First-principles data

crystal  space group  system  functional  result  lab value
BaCuSF  P4/nmm  -  GLLB-SC  calculated energy gap 3.1 eV  band gap = 3.2 eV (298 K, bulk sample, undoped)
ZrSn3S7Te  P3m1, #156  +0.8% uniaxial deformation along [1-100]  r²SCAN+rVV10  mean density of states in a window of roughly ±0.4 eV centred on E_F 0.159 states/eV per atom; ΔE vs. the undeformed cell 0.437 meV per atom; σ (uniaxial, tension positive) 0.810 GPa  -
ZrNbMn2  I4_1/amd, #141  treated as non-magnetic  PBEsol  unit-cell edge length a 6.169 Å; c-axis length 12.31 Å; theoretical density 8.336 g/cm³; average distance from each atom to its closest neighbor 2.620 Å  -
Co2Pd2Cu3  Imm2  +2% uniaxial strain along [100]  r2SCAN  magnetization M 0.6 μB per atom  -